Simulation summary

Task: estimate the LDA result for ordered MgS0.8Te0.2(100) surface (I-4m2, no. 119) (thickness t = 6.2 Å) (remark: doubtful: it includes the strain energy of another functional's geometry).
Answer: surface energy 0.68 J/m2

Q: What does PBEsol give for the (001) surface of In (Im-3m) (11.2 Å film) (remark: doubtful: the k-mesh, or the interpolation on it, may be too coarse)?
A: The density of states within about 0.2 eV of the Fermi level is 0.492 states/eV per atom.